First-principles data

wurtzite GaN [P63mc], Li on Ga's site next to a vacancy of N, charge 0, spin 1/2, about Cs symmetry, nucleus: Ga with 4 N at 1.93 to 1.98 Å, 3.09 Å from the atom with the most spin, mean of 2 alike
functional: HSE06
remark: this charge is never the stable one; rough, as it's sensitive to the k-mesh; the isotropic part lacks core polarization
principal ⁶⁹Ga hyperfine value (smallest in size): 25.8 MHz
principal ⁶⁹Ga hyperfine value (middle in size): 26.2 MHz
principal ⁶⁹Ga hyperfine value (largest in size): 32.5 MHz